We ran RPBE//rev-vdW-DF2 on the reaction Ir(C2H4)2(acac)* → Ir(CH3C(O)CC(CH3)O)(C2H4)2* + H* on Ir(111) precovered with 7.4 O per nm² (1.61 nm² cell, acac: acetylacetonate) (remark: the reactant is unbound in this method, so this means little) and found that its activation energy from the adsorbed reactant is 1.40 eV.